DFT results

compound	symmetry	method	result
SrCaPb	Pnma, #62	DFT-r2SCAN	abs(Ec↑ − Ec↓) 0.00 eV; energy of the next band above the CBM at the same k-point, relative to the CBM 0.41 eV; minimum splitting between the top two valence bands near the VBM 0.23 eV; effective hole mass mh* along the direction of smallest mass 0.16 m₀; effective hole mass mh* along the direction of largest mass 1.82 m₀; energy separation between the VBM and the opposite-spin valence band edge 0.00 eV
LiCaP	Pnma, #62	DFT-r2SCAN	abs(Ec↑ − Ec↓) 0.00 eV; energy of the next band above the CBM at the same k-point, relative to the CBM 0.54 eV; minimum splitting between the top two valence bands near the VBM 0.02 eV; effective hole mass mh* along the direction of smallest mass 0.28 m₀; effective hole mass mh* along the direction of largest mass 0.87 m₀; energy separation between the VBM and the opposite-spin valence band edge 0.00 eV
HgGa₂Se₂	R3̄m, #166	DFT-r2SCAN	abs(Ec↑ − Ec↓) 0.00 eV; energy of the next band above the CBM at the same k-point, relative to the CBM 1.45 eV; minimum splitting between the top two valence bands near the VBM 1.08 eV; effective hole mass mh* along the direction of smallest mass 0.14 m₀; effective hole mass mh* along the direction of largest mass 2.57 m₀; energy separation between the VBM and the opposite-spin valence band edge 0.00 eV
PrBi₂O₄Cl	P4/mmm, #123	DFT-r2SCAN	abs(Ec↑ − Ec↓) 0.00 eV; energy of the next band above the CBM at the same k-point, relative to the CBM 2.76 eV; minimum splitting between the top two valence bands near the VBM 0.27 eV; effective hole mass mh* along the direction of smallest mass 0.79 m₀; effective hole mass mh* along the direction of largest mass 6.27 m₀; energy separation between the VBM and the opposite-spin valence band edge 0.00 eV
Pb3TeSe2	P-3m1	DFT-r2SCAN	abs(Ec↑ − Ec↓) 0.00 eV; energy of the next band above the CBM at the same k-point, relative to the CBM 1.01 eV; minimum splitting between the top two valence bands near the VBM 0.74 eV; effective hole mass mh* along the direction of smallest mass 0.15 m₀; effective hole mass mh* along the direction of largest mass 0.16 m₀; energy separation between the VBM and the opposite-spin valence band edge 0.00 eV
Sr₃Ga₂O₆	I4/mmm, #139	a calculation of effective masses (r²SCAN on HSE06's structure, without spin-orbit coupling)	abs(Ec↑ − Ec↓) 0.00 eV; energy of the next band above the CBM at the same k-point, relative to the CBM 1.64 eV; minimum splitting between the top two valence bands near the VBM 0.08 eV; effective hole mass mh* along the direction of smallest mass 0.83 m₀; energy separation between the VBM and the opposite-spin valence band edge 0.00 eV; splitting between the top two valence bands at the VBM 0.12 eV
Cs₂AgBiCl₆ double perovskite	-	DFT-r2SCAN	abs(Ec↑ − Ec↓) 0.00 eV; energy of the next band above the CBM at the same k-point, relative to the CBM 1.95 eV; minimum splitting between the top two valence bands near the VBM 0.63 eV; effective hole mass mh* along the direction of smallest mass 0.46 m₀; effective hole mass mh* along the direction of largest mass 0.46 m₀; energy separation between the VBM and the opposite-spin valence band edge 0.00 eV